Simulation summary

Sc4S7O (Cm) by HSE (remark: doubtful: it includes the strain energy of another functional's geometry) => ΔE_mix vs. C2/m ScO2 and C2/m ScS2 83.44 meV atom⁻¹